compound	space group	case	functional	electron affinity χ [eV]	lab value
cubic ceria(111) surface	-	thickness t = 15.6 Å	DFT-r2SCAN	4.42	CeO2 (Fm-3m): electron affinity = 4 eV (from conduction band minimum versus vacuum)
KNaPdSe2(110) surface	Cmc21, no. 36	thickness t = 10.7 Å	DFT-r2SCAN	3.63	-